DFT results

PBEsol predicts that Nb<sub>5</sub>Al in Cmmm (remark: without LO-TO splitting) has an ω<sub>max</sub>(Γ) of 319 cm⁻¹.

PBEsol gives neutral antisite antimony on the scandium sublattice (site 2 of 3) in Sc<sub>5</sub>Sb<sub>4</sub>Se in Immm (pure-element reservoirs, 30-atom supercell) a formation enthalpy of 3.17 eV.

PBEsol predicts that MoRuGe (11-20) in P-6m2 (d<sub>slab</sub> = 6.3 Å) has a density of states N(E) averaged over approximately E<sub>F</sub> ± 0.2 eV of 0.907 states/eV per atom.

r2SCAN predicts that Ba2Pd6SiP in R-3m has an a-axis length of 6.565 Å and a cell length c of 16.54 Å.

GAM predicts that Ba<sub>4</sub>Zn<sub>3</sub>Al in Pmm2 has a density of states N(E) averaged over approximately E<sub>F</sub> ± 0.4 eV of 0.941 states/eV per atom.

PBEsol gives Mo<sub>2</sub>Co<sub>3</sub>Pt<sub>4</sub> in C2/m a density of states N(E) averaged over approximately E<sub>F</sub> ± 0.4 eV of 0.923 states/eV per atom, a spin polarisation of the electronic states near the Fermi level of -36.40 %, a polycrystalline shear modulus in the Voigt-Reuss-Hill approximation of 132.8 GPa, a Hill-averaged Young's modulus of 343.5 GPa, a highest Γ-point phonon frequency of the simulation cell of 244.3 cm⁻¹ and a largest local magnetic moment (spin contribution) of 1.293 μB.

r2SCAN gives LaPtGa<sub>2</sub>Al in Imm2 a ΔH<sub>f</sub> of -0.95 eV/atom.

r2SCAN gives a substitutional manganese impurity at the nickel site in Sc<sub>3</sub>Ru<sub>2</sub>Ni in P4/mmm (site fraction 1/4) a density of states N(E) averaged over approximately E<sub>F</sub> ± 0.4 eV of 0.470 states/eV per atom, a spin polarisation of the electronic states near the Fermi level of -4.77 %, a net magnetic moment of the simulation cell (spin only) of 3.592 μB and a largest local magnetic moment (spin contribution) of 3.892 μB.

DD-PBE0 predicts that a neutral interstitial copper atom in LiBH<sub>4</sub> (lithium borohydride) in Ama2 (calculated in a cell of 48 atoms) has a calculated ε(lowest unoccupied) − ε(highest occupied) of 2.451 eV and a largest local magnetic moment (spin contribution) of 0.033 μB.

r2SCAN gives neutral antisite cadmium on the mercury sublattice in Cd<sub>3</sub>HgS<sub>3</sub>Se in Amm2 (pure-element reservoirs, 32-atom supercell) a formation enthalpy of -1.20 eV.

PBEsol predicts that La substituting for Sr (next to 12 Al and 4 Sr) in Sr3CaAl8 in P3m1 (1 in 9) has a density of states N(E) averaged over approximately E<sub>F</sub> ± 0.4 eV of 0.498 states/eV per atom.

HSE06 gives a substitutional zirconium impurity at the scandium site (14-fold site) in Mg<sub>5</sub>Sc<sub>3</sub> in Cmmm (site fraction 1/12) a substitutional energy of 0.36 eV.